Calculated properties

1T-HfTe2 (P-3m1), Mg substituting for Hf, 1 in 9; HSE06 hybrid DFT; density of states within about 0.4 eV of the Fermi level: 0.249 states/eV per atom
NiNb₂S₆ (C2/m); rVV10 (remark: without LO-TO splitting); top optical phonon: 385 cm-1
K2HgTe2 (C2/m), (010) surface, 7.0 Å film; SG4 (remark: doubtful: it includes the strain energy of another functional's geometry); surface energy: 0.09 J/m2
CrSnO₄ (I-4m2); HSE06 hybrid DFT; net moment: 0.33 μB/atom
Ta₂VO₆ (C2/m); SevenNet-l3i5 (machine-learned potential); bulk modulus: 116 GPa
HfWZn4 (F-43m), neutral W vacancy, 24-atom cell, from the pure elements; PET-MAD-S 1.6 (machine-learned potential); defect formation energy: 0.74 eV
Co₂CuAl₂ (I4/mmm); DFT (PBEsol); transverse speed of sound in a polycrystal: 3.270 km/s; elastic Debye temperature: 477.4 K
KNa₄I₅(100) surface (Immm), 6.9-Å-thick slab; PET-OMat-S (machine-learned potential); surface energy: 0.19 J/m2
Cu₈Li₃Zn₃ (C2/m); HSE06 hybrid DFT (remark: doubtful: it includes the strain energy of another functional's geometry); energy of formation: -0.09 eV/atom
Ti₃Sn (Cmcm); r2SCAN meta-GGA; volume: 17.8 Å³/atom
LaPtSi₂ (C2/c), germanium on the silicon site (3-fold site), 1/16 substitution; HSE06 hybrid DFT (remark: doubtful: it includes the strain energy of another functional's geometry); substitution energy: 0.00 eV
CaPd4P2 (P42/mnm), La substituting for Ca, 1 in 4; AM05 (remark: doubtful: it includes the strain energy of another functional's geometry); substitution energy: -0.73 eV
hcp Ti, platinum on a lattice site, 1/36 substitution; MS1; density of states within about 0.4 eV of the Fermi level: 1.163 states/eV per atom
Pb₇STe₆ (C2/m), sodium on the lead site (site 4 of 4), 1/21 substitution; SCAN+rVV10 (remark: doubtful: it includes the strain energy of another functional's geometry); substitution energy: -0.64 eV
HfNb₂Sn(010) surface (P2₁/m), 7.2-Å-thick slab; r²SCAN+D3(BJ)+SOC (remark: doubtful: it includes the strain energy of another functional's geometry); surface energy: 2.43 J/m2
Pt₄Cu₃(100) surface (I4/mmm), 5.4-Å-thick slab; HSE06 hybrid DFT (remark: doubtful: it includes the strain energy of another functional's geometry); surface energy: 1.72 J/m2
PbBAsO₅ (P3₁), neutral oxygen-site vacancy (site 3 of 5), supercell of 24 atoms; HSE06 hybrid DFT; calculated widest gap near the Fermi level: 4.762 eV; calculated gap between filled and empty levels: 4.762 eV
Pd₂AuBi(110) surface (Fm-3m), 4.6-Å-thick slab; DFT (PBEsol); work function: 4.59 eV
Ir2Pt (Cmcm), Ni substituting for Pt, 1 in 12; PET-OMat-S (machine-learned potential); substitution energy: -0.12 eV
HfS₂Cl₂ (C2/m), 2D sheet, 1L; HSE06+D3; electron affinity: 3.95 eV
TlPO3 (P21/c); HSE12s; calculated band gap: 5.10 eV
Ag₂GeSbS₄(110) surface (Pmn2₁), 10.3-Å-thick slab; r2SCAN meta-GGA; surface energy: -0.03 J/m2
Sc₆As₂S(010) surface (C2/m), 5.6-Å-thick slab; DFT (PBEsol); density of states within about 0.2 eV of the Fermi level: 1.239 states/eV per atom
Fe₂Pd₈Au(100) surface (C2/m), 13.2-Å-thick slab; HSE12; density of states within about 0.2 eV of the Fermi level: 0.261 states/eV per atom; largest spin moment on one atom: 3.914 μB